Crystal	Symmetry	Case	Functional	Remark	Result
HF/H3O⁺ pathway for Si–N cleavage of the SiO_xN_y model cluster Si(NHSiH3)(OSiH3)(OH)-NHSiH3 in water	-	reactants plus 3 explicit H2O, preformed etchant complex conc. 1 M, associative mechanism	ωB97M-V/SMD//B3LYP-D4	this method missed its lab check	electronic energy ΔE of the prereaction complex referenced to the free reactants -54.8 kJ/mol; ΔE_el(separated reactants → TS1, Si–F formation + H transfer) -46.7 kJ/mol; electronic energy of adduct IM1 with respect to the separated reactants -99.0 kJ/mol; E_el(INT2, adduct) − E_el(separated reactants) -97.1 kJ/mol; ΔE(TS2, H transfer) relative to separated reactants -85.3 kJ/mol; electronic energy of INT3 (adduct) relative to the separated reactants -119.1 kJ/mol
Si vacancy with added 2 H near the interface of SiO2 on Si(001) (model 3)	-	in the silicon, 3.4 Å away from interface 1	r²SCAN	one site in one model; this method missed its lab check	Si–H bond length in charge state 0 1.491 Å; harmonic ν(Si-H) at charge state 0 2142 cm-1; anharmonic ν̃(Si–H) stretch, charge state 0 2057 cm-1; harmonic Si–deuterium stretch wavenumber, q = 0 1541 cm-1; ν_anh(Si-D), charge 0 1497 cm-1
homogeneous gas-phase silylation step IrCl3 + SiH4 → Ir(SiH3)Cl2 + HCl	-	-	transition-state theory with Eckart tunneling on CCSD(T)//ωB97X-D3(BJ)	not checked against measurements; in ωB97M-V at 300 °C it's limited by collisions, so only an upper bound; a large T1 diagnostic; overstated, as the saddle lies below the reactants; strong spin-orbit coupling is left out; its basis overbinds saddles with such heavy atoms, so the barrier is probably too low	log₁₀[k_∞(100 °C)/(cm³ molec⁻¹ s⁻¹)] -9.4; log₁₀[k_∞(200 °C)/(cm³ molec⁻¹ s⁻¹)] -9.3; log₁₀[k_∞(300 °C)/(cm³ molec⁻¹ s⁻¹)] -9.4; log₁₀[k_∞(400 °C)/(cm³ molec⁻¹ s⁻¹)] -9.5
amorphous In-Ga-Zn oxide (In:Ga:Zn = 2:1:1)	-	O atom (bonded to 1 In, 1 Ga and 1 Zn; 2.74 Å from the defect) (the higher in coupling of 2 such) at an O vacancy (charge +2; the missing O was bonded to 1 In and 2 Ga; nearest metals In at 2.0 Å, Ga at 2.6 Å, Ga at 2.7 Å, Zn at 3.1 Å and Zn at 3.3 Å)	LAK on r2SCAN geometries	such values missed their lab check; a learned potential made the glass	¹⁷O quadrupole coupling constant (C_Q) 5.05 MHz
AlCl3(a) → AlCl2(a) + Cl(a) on IrAl(110)-Al/Ir	-	-	RPBE//rev-vdW-DF2	the saddle is mainly another motion than the bond's breaking	E_TS − E_IS, with the adsorbed reactant as initial state 0.35 eV; transition-state energy relative to the gas-phase reactant -0.72 eV
the reaction Al(CH3CH(CH2)CH3)(Me-amd)* → Al(Me-amd)* + CH3CH(CH2)CH3* on Al/Rh-terminated RhAl(110)	-	Me-amd: N,N'-dimethylacetamidinate	harmonic transition-state theory on RPBE//rev-vdW-DF2	-	log10 k_fwd (s⁻¹) at 200 °C 9.8; log10 k_fwd (s⁻¹) at 300 °C 10.6; log10 k_fwd (s⁻¹) at 400 °C 11.1; log10 k_b (s⁻¹ per site, unit coverages) at 300 °C 5.9
2H-WS2	P63/mmc, #194	Cd_W center	DD-RSH-CAM	-	ZPL (h⁺ capture at q = -2) 1.10 eV; reorganisation energy λ for hole capture by a centre of charge -2 0.05 eV; emission peak energy for radiative hole capture in charge state -2 1.05 eV; emission linewidth at room temperature for hole capture by the -2 charge state 0.12 eV
CO adsorbed on W(110), with half a layer of O in threefold hollows (2×1)	-	coverage 0.88 per nm², intact	rev-vdW-DF2	not checked against measurements	E_ads (negative for stable adsorption) -1.37 eV
amorphous InGaZnO4 quenched at 3 K/ps	-	O atom (bonded to 3 In and 1 Ga; 2.95 Å from the defect) at an O vacancy (charge 0; the missing O was bonded to 3 Ga; nearest metals Ga at 1.7 Å, Ga at 1.9 Å, Ga at 2.4 Å, Ga at 2.8 Å and Zn at 3.3 Å)	r²SCAN	not checked against measurements; a learned potential made the glass; with the core hole its sign may differ	initial-state ΔBE(O 1s) vs. the O mean in the defect-free film 0.54 eV; initial-state contribution to the O 1s binding energy shift, referenced to the same atom with no defect present -0.33 eV
SiH4* → SiH3* + H* on acac-precovered Rh(111) (1.9 acac/nm²)	-	1.57 nm² cell, acac: acetylacetonate	rev-vdW-DF2	this method missed its lab check on clean surfaces' barriers; an adsorbed state may be short-lived; the saddle is mainly another motion than the bond's breaking	transition-state energy relative to the separately adsorbed products 2.00 eV
amorphous 2:1:2 indium-gallium-zinc oxide	-	O atom (neighbours Zn at 1.92 Å (which has 4 O), Zn at 1.94 Å (4 O), In at 2.01 Å (4 O); 3.12 Å from the defect) at an O vacancy (charge +2; the missing O was bonded to 3 In; nearest metals In at 2.5 Å, In at 2.5 Å, In at 2.5 Å, In at 3.3 Å and Zn at 3.4 Å)	LAK on r2SCAN geometries	such values missed their lab check; a learned potential made the glass; includes a lasting rearrangement of the glass	¹⁷O quadrupole coupling constant (C_Q) 5.64 MHz; EFG asymmetry parameter η 0.60
clean AlN(10-10)	-	band of the Al-N stretch of NH bonded to Al and N (mixed with the skeletal bend at NH2 bonded to Al and N; one mode per cell) at the reacting site after the step N2H4(g) → N2H3* + H* (at two bonded surface atoms (bare Al and bare N)), 1.2 nm² cell	r2SCAN+rVV10	the product may have lower forms	harm. freq. 660 cm-1; harmonic frequency ω of the deuterated analog (D for H) 617 cm-1